First-principles data

## silver substituted for silicon at the (112)[11̄0] symmetrical tilt grain boundary in C11b-structured MoSi₂, most stable solute configuration, Γ = 1/0.82 atoms/nm²
r2SCAN results
nearest Si neighbor distance of the Ag solute: 2.38 Å
nearest Mo neighbor distance of the Ag solute: 2.69 Å
net Bader charge of the Ag solute: -0.28 e
Voronoi cell volume of the Ag solute: 16.3 Å^3